crystal & case & theory & d(P–N) [Å] \\
\hline
gaseous PN & name: phosphorus mononitride & ωB97X-D3(BJ) & 1.473 \\